DFT results

compound & symmetry & functional & result & experiment \\
\hline
chalcopyrite As2BeSi & - & r2SCANh & high-frequency relative permittivity 9.15; frequency of the softest optical mode at the Brillouin-zone center 131 cm-1; ω_max(Γ) with LO–TO splitting 561 cm-1; largest principal static dielectric constant 10.3 & - \\
CaMg3O4 & Pm-3m, No. 221 & DFT (r2SCAN) & high-frequency relative permittivity 3.25; frequency of the softest optical mode at the Brillouin-zone center 214 cm-1; ω_max(Γ) with LO–TO splitting 711 cm-1 & - \\
orthorhombic calcium titanate & - & r2SCANh & high-frequency relative permittivity 5.23; frequency of the softest optical mode at the Brillouin-zone center 4 cm-1; ω_max(Γ) with LO–TO splitting 832 cm-1 & electronic permittivity 6 (from n squared) \\
TiS2 (titanium disulfide) & P6_3/mmc, No. 194 & HSE06+D3 & high-frequency relative permittivity 9.39; frequency of the softest optical mode at the Brillouin-zone center 36 cm-1; ω_max(Γ) with LO–TO splitting 442 cm-1 & TiS2 (P-3m1): electronic permittivity 13.7 (in the basal plane, infrared reflectivity) \\
ZnAlON & Pca21 & r2SCANh & high-frequency relative permittivity 3.93; frequency of the softest optical mode at the Brillouin-zone center 129 cm-1; ω_max(Γ) with LO–TO splitting 861 cm-1 & - \\
NaO6ScTi2 & R3, No. 146 & PBE0 & high-frequency relative permittivity 4.33; frequency of the softest optical mode at the Brillouin-zone center 168 cm-1; ω_max(Γ) with LO–TO splitting 829 cm-1 & - \\
Ag2AlBSe4 & I-4, No. 82 & DFT (r2SCAN) & high-frequency relative permittivity 7.02; frequency of the softest optical mode at the Brillouin-zone center 25 cm-1; ω_max(Γ) with LO–TO splitting 554 cm-1; average frequency ω_avg of the polar lattice vibrations 75 cm-1 & - \\
CaMo2O7 & P2_1, No. 4 & hybrid DFT (HSE06) & high-frequency relative permittivity 2.60; frequency of the softest optical mode at the Brillouin-zone center 40 cm-1; ω_max(Γ) with LO–TO splitting 1044 cm-1 & - \\